DFT results

Formula & Space group & Case & Theory & Remark & Result \\
\hline
Sn$_{2}$MgGeO$_{4}$ & Pm, no. 6 & two-dimensional structure, 1 layer thick & PBEsol0 & doubtful & electron affinity 1.43 eV \\
GaIn$_{2}$Sb$_{2}$As & Cm, no. 8 & - & HSEsol & doubtful: the step to a band edge, which was taken from another method's bands, may not hold here & calculated band gap 0.00 eV \\
GaInN$_{2}$ & P$\bar{4}$m2, no. 115 & - & PET-MAD-S 1.6 (machine-learned potential) & - & volume 13.4 Å³ per atom \\
AlGaYN$_{3}$ & Cm, no. 8 & - & PBE & - & mean distance from Ga to its 4 nearest neighbours 1.970 Å \\
(11$\bar{2}$0) MoHfN$_{2}$ surface & P$\bar{6}$m2, no. 187 & film 8.9 angstroms in thickness & PBEsol & - & work function 3.96 eV \\
(100) Ni$_{2}$GeSi surface & Pmn2$_{1}$, no. 31 & film 10.1 angstroms in thickness & PBEsol & - & surface energy 1.91 J/m² \\
AgGaSeTe & P3m1 & (11-20) surface, 3.8 Å film & PBEsol & - & surface energy -0.06 J/m² \\
half-Heusler PtMgSb & - & - & LAK & - & density of states within about 0.4 eV of the Fermi level 0.378 states/eV per atom \\
hafnium nitride iodide (HfNI) & - & neutral hafnium monovacancy in a sheet, in-plane strain ε$_{xx}$ = ε$_{yy}$ = -2%, 24 atoms per cell & PBEsol & - & height between the outermost atoms 7.261 Å; mean outward shift of the defect site's first shell of neighbours 0.159 Å; largest shift of a host atom 0.190 Å \\
BeHg2Zn2Te5 & R3m & - & PBE & - & bulk modulus 40 GPa \\
(11$\bar{2}$0) CoAl surface & P$\bar{6}$m2, no. 187 & film 6.8 angstroms in thickness & PBE & - & work function 3.96 eV \\
PbSe & - & sheet & PBEsol & - & electron affinity 3.28 eV \\